Simulation summary

Compound & Symmetry & Functional & Energy of formation [eV per atom] & observed \\
\hline
trigonal S4 Se2 V3 & P3m1, no. 156 & r²SCAN+rVV10 & -0.96 & - \\
tetragonal Bi2 Ti4 Zn1 & I4/mcm, no. 140 & DFT-r2SCAN & -0.27 & - \\
alpha-ADN ((NH₄)(N₃O₄)) & - & r²SCAN+rVV10 & -0.30 & formation enthalpy -36 kcal/mol (solid) \\
orthorhombic Cs1 Hg2 Se4 Tl1 & I222, no. 23 & r²SCAN+rVV10 & -0.53 & - \\
orthorhombic Al1 F6 Tl1 Zn1 & Imma, no. 74 & DFT-r2SCAN & -3.05 & - \\
Na2Ti2Si2O9 & Pbcn & DFT-r2SCAN & -3.01 & - \\
monoclinic yttrium pentaphosphate & C2/c, no. 15 & DFT-r2SCAN & -2.54 & - \\
orthorhombic Pd2 Si1 Tm1 & Pnma, no. 62 & DFT-r2SCAN & -1.03 & - \\
Ca2IrGe3 & Fmmm & DFT-r2SCAN & -0.63 & - \\
orthorhombic Co1 H3 Sc1 & Cmcm, no. 63 & DFT-r2SCAN & -0.50 & - \\
orthorhombic Cu2 F3 & Imm2, no. 44 & r²SCAN+U & -1.54 & - \\
tetragonal K1 Rb2 Sb1 Se4 & I-42m, no. 121 & r²SCAN+rVV10 & -1.02 & - \\
monoclinic Cr1 F6 U1 & C2/m, no. 12 & r²SCAN+U & -3.45 & - \\
Sr2InSi2 & Cmmm & DFT-r2SCAN & -0.48 & - \\
tetragonal Ba1 Ca2 Mg1 Rh1 & P4/mmm, no. 123 & DFT-r2SCAN & -0.22 & - \\
orthorhombic Fe2 In3 Sr1 & Cmcm, no. 63 & DFT-r2SCAN & -0.08 & - \\